Relaxed structures from a DFT study of N on P's site at the B core of the 30° Shockley partial in BP (F-43m)

They can include metastable forms and reference structures, such as a clean host or a free molecule. Learned potentials proposed many of the starting structures, and made any amorphous part.

The defect in the dipole's cell (B288NP287, charge +2), relaxed in r2SCAN:
576
Lattice="17.1489 -15.7539 0.7958 16.2748 15.7539 -0.6512 0 0 12.8304" pbc="T T T"
P 10.004 7.54 -0.248
B 23.013 8.146 -0.176
B 11.875 8.19 -0.157
P 13.771 4.91 -0.104
P 19.361 4.907 -0.071
B 15.627 5.56 -0.083
B 21.217 5.567 -0.106
P 15.609 7.526 -0.098
P 21.167 7.516 -0.13
B 17.464 8.173 -0.094
P 17.469 10.139 -0.073
P 11.891 10.169 -0.138
B 13.766 10.808 -0.082
B 19.319 10.786 -0.091
P 17.547 2.29 -0.013
B 13.817 2.943 -0.048
B 19.385 2.947 -0.036
P 13.814 12.777 -0.015
P 19.343 12.75 -0.038
B 15.687 13.43 0.005
P 10.333 -0.369 0.146
P 15.792 -0.332 0.087
B 12.126 0.313 0.076
B 17.624 0.324 0.068
B 10.367 -2.347 0.243
B 21.472 -2.279 0.214
P 23.419 -5.546 0.361
B 8.581 -5.033 0.379
B 25.289 -4.861 0.45
P 8.579 -3.12 0.373
P 25.291 -2.855 0.407
P 6.73 -5.655 0.48
B 4.907 -2.353 0.57
B 27.2 -2.236 0.727
P 4.958 -0.356 0.701
B 3.175 0.331 0.783
P 32.965 -0.336 0.922
B 31.147 0.337 0.969
P 3.363 2.309 0.958
B 5.263 2.951 1.031
P 27.352 -0.256 1.091
P 5.304 4.923 1.102
B 27.599 3.025 1.221
P 27.563 4.958 1.282
B 7.186 5.553 1.256
B 9.068 8.214 1.323
P 9.143 2.24 1.43
P 25.756 2.459 1.431
P 10.961 4.902 1.422
P 23.951 7.5 1.424
B 11.001 2.929 1.489
B 22.147 2.967 1.508
P 16.563 4.907 1.529
P 22.157 4.916 1.506
B 12.824 5.562 1.481
B 18.412 5.558 1.521
P 12.812 7.535 1.462
P 18.39 7.519 1.507
B 14.676 8.181 1.501
B 20.237 8.168 1.479
P 20.234 10.124 1.495
P 14.688 10.151 1.524
B 16.55 10.799 1.539
P 7.673 -0.544 1.596
B 20.411 0.335 1.644
P 14.762 2.288 1.581
P 20.323 2.296 1.567
B 16.607 2.942 1.578
B 24.062 5.52 1.596
P 16.591 12.767 1.6
B 18.447 13.423 1.59
B 16.82 -12.772 1.745
P 13.024 -0.343 1.713
P 18.578 -0.328 1.675
P 24.078 -0.259 1.667
B 9.383 0.29 1.715
B 14.855 0.322 1.682
P 14.966 -13.432 1.757
P 16.863 -10.806 1.81
B 18.725 -10.154 1.825
P 18.745 -8.185 1.85
B 15.029 -7.535 1.847
P 15.018 -5.573 1.835
B 16.865 -4.916 1.825
P 11.288 -2.983 1.849
P 16.823 -2.951 1.778
B 13.112 -2.309 1.79
B 18.668 -2.293 1.775
B 13.151 -10.142 1.873
P 13.181 -8.192 1.877
B 20.608 -7.534 1.89
P 20.603 -5.56 1.873
B 11.318 -4.944 1.887
B 22.465 -4.896 1.932
P 22.435 -2.921 1.865
B 24.287 -2.219 1.923
P 24.352 -8.209 2.029
B 9.498 -7.565 1.973
P 9.49 -5.625 1.976
B 7.649 -2.44 1.963
B 25.741 0.594 1.999
P 26.231 -5.546 2.095
B 5.802 -4.989 2.094
P 5.812 -3.043 2.124
B 28.112 -4.913 2.248
P 28.148 -2.935 2.32
B 6.027 0.294 2.276
B 30.05 -2.309 2.388
P 2.267 -0.343 2.369
B 0.449 0.332 2.415
P 30.236 -0.33 2.556
B 28.455 0.35 2.638
P 6.213 2.259 2.627
P 28.509 2.34 2.779
B 8.13 2.868 2.941
P 8.131 4.871 2.903
B 26.46 5.536 2.899
B 24.866 3.365 2.98
N 24.849 4.999 2.968
B 10.004 5.549 2.992
P 10.004 7.541 2.959
B 23.008 8.18 3.01
P 11.959 2.277 3.141
P 23.088 2.393 3.112
P 13.768 4.909 3.104
P 19.342 4.906 3.123
B 15.625 5.559 3.124
B 21.181 5.561 3.08
P 15.608 7.527 3.109
P 21.164 7.519 3.07
B 11.874 8.192 3.05
B 17.463 8.175 3.113
P 17.471 10.141 3.133
P 11.889 10.173 3.07
B 13.763 10.809 3.128
B 19.324 10.79 3.115
B 23.112 0.39 3.217
P 17.55 2.288 3.193
B 13.812 2.941 3.162
B 19.386 2.945 3.167
P 13.808 12.779 3.197
P 19.359 12.756 3.166
B 15.679 13.431 3.218
P 17.726 -13.437 3.34
P 15.805 -0.334 3.29
P 21.318 -0.296 3.282
B 12.067 0.313 3.305
B 17.639 0.323 3.27
B 14.068 -12.76 3.383
B 19.598 -12.776 3.362
P 14.09 -10.799 3.44
P 19.648 -10.809 3.43
B 15.943 -10.148 3.421
P 15.959 -8.184 3.445
B 17.813 -7.531 3.449
P 17.803 -5.564 3.437
B 14.081 -4.933 3.438
P 14.045 -2.966 3.395
P 19.618 -2.94 3.403
B 15.882 -2.302 3.37
B 21.468 -2.266 3.424
P 10.232 -0.375 3.375
B 21.523 -10.165 3.489
P 21.545 -8.188 3.509
B 12.241 -7.574 3.489
P 12.238 -5.603 3.48
B 19.658 -4.909 3.458
B 10.352 -2.332 3.454
P 10.38 -8.245 3.552
B 23.416 -7.536 3.6
P 23.422 -5.546 3.568
B 8.555 -4.964 3.591
P 8.54 -3.003 3.589
P 25.304 -2.866 3.606
P 6.72 -5.628 3.676
B 25.294 -4.865 3.654
B 4.939 -2.355 3.775
B 27.224 -2.247 3.915
P 5.079 -0.375 3.883
B 25.782 0.589 3.869
B 3.248 0.321 3.962
P 32.941 -0.335 4.15
P 27.459 -0.27 4.188
B 31.118 0.337 4.201
P 3.376 2.303 4.157
B 5.27 2.942 4.227
P 5.308 4.919 4.304
B 27.615 3.031 4.413
P 27.565 4.961 4.442
B 24.058 5.521 4.394
P 25.778 2.454 4.461
B 7.189 5.551 4.461
B 9.068 8.214 4.531
P 9.117 2.231 4.646
P 10.955 4.897 4.632
P 22.154 4.917 4.64
P 23.951 7.498 4.559
B 10.988 2.921 4.699
B 22.139 2.969 4.717
P 16.563 4.907 4.736
B 12.821 5.558 4.689
B 18.41 5.557 4.724
P 12.811 7.532 4.668
P 18.389 7.518 4.712
B 14.676 8.179 4.708
B 20.235 8.166 4.683
P 14.69 10.149 4.73
P 20.231 10.121 4.703
B 16.552 10.798 4.745
P 24.185 -0.251 4.765
P 14.765 2.288 4.785
P 20.316 2.297 4.78
B 16.609 2.943 4.784
P 16.595 12.766 4.803
B 18.453 13.422 4.792
P 13.041 -0.342 4.901
P 18.567 -0.328 4.897
B 14.866 0.322 4.876
B 20.392 0.335 4.873
P 14.959 -13.432 4.97
B 16.816 -12.771 4.957
P 16.86 -10.805 5.016
B 18.723 -10.152 5.033
B 13.15 -10.139 5.039
P 15.017 -5.573 5.042
B 16.864 -4.916 5.032
P 11.291 -2.984 5.047
P 16.821 -2.951 4.986
B 13.115 -2.309 4.991
B 18.665 -2.293 4.985
B 9.275 0.279 4.985
P 13.182 -8.19 5.078
P 18.745 -8.183 5.057
B 15.029 -7.534 5.051
B 20.609 -7.531 5.098
P 20.606 -5.557 5.08
B 11.32 -4.945 5.088
B 22.471 -4.891 5.136
P 22.446 -2.912 5.067
B 24.311 -2.212 5.111
P 24.353 -8.21 5.236
B 9.499 -7.566 5.162
P 9.492 -5.627 5.162
P 26.229 -5.545 5.304
B 5.797 -4.993 5.303
B 7.623 -2.433 5.26
P 5.799 -3.05 5.351
B 28.107 -4.911 5.459
P 28.141 -2.93 5.534
B 5.912 0.311 5.549
B 30.036 -2.305 5.603
P 2.296 -0.344 5.554
B 0.476 0.332 5.604
P 7.613 -0.54 5.663
P 30.154 -0.321 5.79
P 6.188 2.271 5.849
B 28.307 0.365 5.875
P 28.466 2.338 5.994
P 8.126 4.874 6.114
P 24.884 4.924 6.118
B 26.707 5.6 6.091
B 8.119 2.876 6.153
B 24.91 2.964 6.175
B 10.002 5.549 6.201
P 10.004 7.54 6.167
B 23.012 8.147 6.195
P 11.969 2.278 6.344
P 23.086 2.317 6.311
P 13.771 4.91 6.312
P 19.357 4.908 6.319
B 15.626 5.56 6.331
B 21.211 5.568 6.269
P 15.609 7.526 6.317
P 21.166 7.516 6.271
B 11.875 8.19 6.257
B 17.464 8.174 6.32
P 17.468 10.139 6.342
P 11.892 10.169 6.275
B 13.766 10.807 6.333
B 19.319 10.786 6.323
B 23.227 0.363 6.399
P 17.546 2.29 6.401
B 13.817 2.943 6.367
B 19.383 2.948 6.374
P 13.815 12.776 6.399
P 19.343 12.75 6.377
B 15.687 13.43 6.42
P 17.734 -13.437 6.543
P 15.792 -0.332 6.501
P 21.377 -0.316 6.469
B 12.126 0.313 6.49
B 17.623 0.324 6.482
B 14.046 -12.77 6.593
B 19.604 -12.779 6.564
P 14.07 -10.805 6.638
P 19.651 -10.811 6.634
B 15.931 -10.152 6.623
P 17.802 -5.566 6.643
B 14.086 -4.922 6.646
P 14.044 -2.958 6.603
P 19.619 -2.944 6.608
B 15.88 -2.298 6.578
B 21.472 -2.279 6.628
P 10.333 -0.369 6.56
B 21.525 -10.169 6.694
P 15.955 -8.187 6.651
P 21.546 -8.19 6.715
B 12.261 -7.542 6.695
B 17.811 -7.534 6.656
P 12.247 -5.585 6.687
B 19.658 -4.912 6.664
B 10.367 -2.347 6.657
P 10.42 -8.204 6.754
B 23.416 -7.537 6.807
P 23.419 -5.547 6.776
B 8.581 -5.033 6.79
P 8.579 -3.12 6.787
P 25.294 -2.858 6.821
P 6.729 -5.655 6.867
B 25.289 -4.862 6.863
B 4.906 -2.353 6.985
B 27.209 -2.251 7.141
P 4.958 -0.356 7.116
B 3.175 0.331 7.199
P 32.965 -0.336 7.336
B 31.147 0.336 7.382
P 3.362 2.309 7.373
B 5.262 2.951 7.446
P 27.365 -0.284 7.504
P 5.302 4.922 7.517
B 27.601 3.021 7.644
P 27.618 4.962 7.677
B 7.185 5.552 7.672
B 9.068 8.212 7.738
P 9.143 2.24 7.845
P 25.771 2.392 7.825
P 10.962 4.902 7.838
B 23.94 5.603 7.762
P 23.928 7.537 7.789
B 11.001 2.929 7.905
B 22.148 2.966 7.917
P 16.569 4.907 7.942
P 22.115 4.923 7.874
B 12.825 5.562 7.897
B 18.421 5.558 7.929
P 12.813 7.535 7.877
P 18.393 7.518 7.919
B 14.678 8.181 7.917
B 20.24 8.166 7.889
P 20.236 10.121 7.907
P 14.689 10.151 7.939
P 7.673 -0.546 8.011
P 14.763 2.289 7.996
P 20.321 2.296 7.979
B 16.609 2.943 7.993
B 16.551 10.798 7.955
P 16.591 12.766 8.015
B 18.448 13.421 8.006
P 13.025 -0.342 8.128
P 18.576 -0.329 8.089
P 24.076 -0.276 8.081
B 9.383 0.29 8.131
B 14.856 0.323 8.097
B 20.409 0.332 8.058
P 14.966 -13.432 8.17
B 16.82 -12.772 8.159
P 16.859 -10.807 8.219
B 18.722 -10.155 8.237
P 15.02 -5.57 8.249
B 16.866 -4.915 8.239
P 16.823 -2.95 8.192
B 13.113 -2.308 8.204
B 18.668 -2.294 8.189
B 13.182 -10.143 8.269
P 13.189 -8.187 8.288
P 18.743 -8.186 8.264
B 15.034 -7.532 8.259
B 20.607 -7.536 8.305
P 20.601 -5.563 8.287
B 11.32 -4.942 8.302
B 22.463 -4.901 8.346
P 11.288 -2.981 8.264
P 22.431 -2.929 8.279
B 24.283 -2.232 8.337
P 24.352 -8.21 8.444
B 9.5 -7.569 8.382
P 9.491 -5.626 8.389
B 7.65 -2.442 8.378
B 25.763 0.534 8.405
P 26.231 -5.549 8.51
B 5.806 -5.001 8.501
P 5.814 -3.05 8.536
B 28.114 -4.921 8.664
P 28.154 -2.947 8.735
B 6.027 0.292 8.691
B 30.054 -2.313 8.804
P 2.267 -0.344 8.784
B 0.448 0.332 8.83
P 30.243 -0.334 8.971
P 6.213 2.257 9.043
B 28.462 0.338 9.053
P 28.514 2.331 9.195
P 8.131 4.87 9.319
B 26.702 5.612 9.298
B 8.13 2.867 9.356
B 24.846 3.109 9.393
P 24.846 5.008 9.387
B 10.004 5.549 9.408
P 10.004 7.54 9.375
B 23.008 8.17 9.425
P 23.06 2.331 9.528
P 13.772 4.909 9.52
P 19.349 4.907 9.537
B 15.632 5.559 9.54
B 21.19 5.566 9.495
P 15.611 7.526 9.525
P 21.164 7.52 9.485
B 11.875 8.191 9.467
B 17.468 8.173 9.528
P 17.474 10.139 9.549
P 11.889 10.171 9.487
B 13.764 10.808 9.544
B 19.328 10.787 9.53
B 23.094 0.354 9.633
P 11.96 2.277 9.556
P 17.552 2.29 9.608
B 13.813 2.941 9.577
B 19.39 2.946 9.582
P 13.809 12.777 9.613
P 19.36 12.753 9.581
B 15.68 13.43 9.633
P 15.807 -0.331 9.706
P 21.306 -0.317 9.697
B 12.067 0.313 9.72
B 17.641 0.325 9.686
P 17.725 -13.437 9.755
B 14.072 -12.763 9.798
B 19.597 -12.777 9.778
P 19.645 -10.81 9.845
B 15.947 -10.15 9.836
P 14.05 -2.958 9.81
P 19.613 -2.948 9.818
B 15.886 -2.297 9.785
B 21.46 -2.281 9.839
P 10.232 -0.375 9.79
P 14.1 -10.801 9.855
B 21.521 -10.166 9.905
P 15.96 -8.185 9.86
P 21.543 -8.19 9.925
B 12.266 -7.539 9.904
B 17.813 -7.533 9.864
P 12.253 -5.584 9.895
P 17.801 -5.567 9.852
B 14.091 -4.921 9.853
B 19.655 -4.914 9.873
B 10.352 -2.332 9.869
P 10.427 -8.204 9.964
B 23.415 -7.538 10.016
P 23.42 -5.549 9.983
B 8.556 -4.968 10.006
P 8.54 -3.005 10.004
P 25.305 -2.873 10.022
P 6.722 -5.635 10.09
B 25.294 -4.869 10.069
B 4.942 -2.363 10.19
B 27.233 -2.264 10.33
P 5.08 -0.379 10.298
B 25.798 0.53 10.292
B 3.248 0.319 10.377
P 27.478 -0.299 10.605
P 32.942 -0.336 10.566
B 31.12 0.336 10.618
P 3.376 2.302 10.572
B 5.269 2.942 10.643
P 5.307 4.918 10.72
B 27.616 3.026 10.82
P 25.795 2.386 10.896
P 27.624 4.965 10.875
B 7.188 5.55 10.877
B 9.067 8.214 10.947
P 10.956 4.897 11.046
B 23.941 5.604 11.049
P 23.929 7.538 11.024
P 9.117 2.23 11.062
B 10.989 2.92 11.114
B 22.144 2.966 11.139
P 22.115 4.924 11.101
B 12.823 5.558 11.104
B 18.424 5.557 11.147
P 12.812 7.532 11.084
P 18.393 7.517 11.131
B 14.678 8.179 11.124
B 20.24 8.164 11.104
P 14.691 10.149 11.146
P 20.233 10.118 11.121
P 24.181 -0.27 11.179
P 14.767 2.289 11.201
P 20.318 2.296 11.197
B 16.611 2.943 11.2
P 16.571 4.907 11.155
B 16.553 10.797 11.161
P 16.596 12.765 11.219
B 18.454 13.421 11.207
P 13.042 -0.341 11.317
P 18.566 -0.329 11.313
B 14.867 0.323 11.292
B 20.392 0.331 11.288
P 14.961 -13.433 11.387
B 16.817 -12.772 11.373
P 16.859 -10.806 11.436
B 16.865 -4.915 11.448
P 16.822 -2.95 11.402
B 13.116 -2.307 11.407
B 18.665 -2.294 11.401
B 9.275 0.278 11.4
B 18.722 -10.153 11.451
B 13.186 -10.14 11.474
P 13.19 -8.186 11.497
P 18.743 -8.184 11.473
B 15.035 -7.532 11.469
B 20.608 -7.533 11.514
P 15.02 -5.57 11.459
P 20.604 -5.56 11.495
B 11.322 -4.943 11.504
P 11.292 -2.982 11.464
P 22.442 -2.92 11.483
B 24.306 -2.225 11.528
B 9.501 -7.57 11.582
P 9.493 -5.628 11.579
B 22.468 -4.896 11.552
P 24.352 -8.21 11.651
P 26.228 -5.545 11.721
B 5.802 -5.006 11.727
B 7.624 -2.435 11.676
P 5.801 -3.058 11.77
B 28.107 -4.913 11.878
P 28.141 -2.932 11.954
B 30.037 -2.306 12.019
P 2.296 -0.345 11.97
B 0.476 0.332 12.021
B 5.913 0.31 11.964
P 7.613 -0.541 12.078
P 30.157 -0.322 12.208
B 28.311 0.364 12.291
P 6.188 2.271 12.264
P 28.468 2.338 12.406
P 8.126 4.874 12.529
B 26.706 5.599 12.503
B 8.12 2.876 12.568
B 24.909 2.965 12.591
P 24.885 4.925 12.645
B 10.002 5.549 12.615
P 23.087 2.316 12.731
B 23.228 0.362 12.814
P 11.969 2.277 12.759
P 21.378 -0.316 12.885
P 17.735 -13.437 12.959
B 14.048 -12.769 13.01
B 19.605 -12.779 12.98
P 14.045 -2.958 13.019
P 19.619 -2.944 13.024
B 15.881 -2.298 12.994
P 14.074 -10.805 13.073
P 19.651 -10.811 13.05
B 15.934 -10.152 13.051
B 21.525 -10.169 13.11
P 15.956 -8.187 13.07
P 21.545 -8.19 13.131
B 12.261 -7.543 13.113
B 17.812 -7.533 13.073
P 12.247 -5.585 13.104
P 17.802 -5.566 13.06
B 14.086 -4.922 13.062
B 19.658 -4.911 13.08
P 10.42 -8.205 13.175
B 23.416 -7.537 13.223
